Crystal & System & Theory & Remark & Result \\
\hline
one Ta atom on free-standing monolayer 1H-MoSe2 with two Se vacancies, one in each face and as close as they can be & where it lands & r²SCAN+rVV10 & this method missed its lab check & distance from the sheet's mid-plane 1.67 Å \\
gas-phase reaction GeH3(NMe2) → GeH2(NMe2) + H & - & ωB97M(2)//PBE0-D3(BJ) & - & bond dissociation enthalpy at 298 K 335.3 kJ/mol \\
organosilicate glass (SiCOH) with two methyl groups to three Si (modelled as Si27C18O45H54) & reaction Si-O + HCl → Si-Cl + H-O of one molecule with one Si-O bond, at one 1.64 Å bond picked for a low product, with the attacked Si bonded to 3 O and 1 C, and the leaving O to 2 Si at an angle of 140° to the bond & r²SCAN+rVV10 & this method missed its lab check on reaction energies; the glass is a bond-switching model & free energy of reaction (each gas at 1 bar, 25 °C) 0.31 eV; free energy of reaction (each gas at 1 bar, 400 °C) 0.85 eV; free energy of reaction (each gas at 1 bar, 900 °C) 1.55 eV \\
H-terminated Si(110) (apart from the reaction site) & band of the symmetric C-H stretch of CH3 bonded to Si (one mode per cell) at the reacting site after the step SiH3CH3(g) → SiH2CH3* + H* (at two bonded surface atoms (bare Si and bare Si)), 1.3 nm² supercell & rev-vdW-DF2 & not checked against measurements; the product may have lower forms & infrared intensity (per cell, field normal to the surface) 2.2 km/mol \\
gas-phase dissociation As(vinyl)3 → As(vinyl)2 + C2H3 & - & PBE0-D3(BJ)//ωB97X-D3(BJ) & not checked against measurements & bond dissociation energy at 0 K 2.75 eV \\
interstitial oxygen at an asymmetric 70° grain boundary in hexagonal close-packed ruthenium, boundary planes (10 -6 -4 1)/(8 -6 -2 -9) & MLIP stability rank 56/137 (rank 1 most stable), solute coverage 0.99 atoms/nm² & DFT (r2SCAN) & not checked against measurements & segregation energy from its most stable site in bulk Ru (negative if bound) -1.01 eV \\
gas-phase reaction SnEt3 → SnEt2 + Et & - & PBE0-D3(BJ) & - & Sn-C distance to the leaving ligand in the reactant 2.183 Å; total Wiberg-Mayer bond order to the leaving ligand 0.88; relaxed force constant of the bond that breaks 178 N/m; Bader charge on the leaving ligand in the reactant -0.36 e; electronic dissociation energy to unrelaxed fragments 213 kJ/mol \\
a stack of amorphous HfO2 between Ti3AlC(001) electrodes & interface 2 & LAK & one small model of the interface; the same calculation in HSE06 failed its lab check & electron barrier from the Fermi level to the oxide's CBM 0.63 eV \\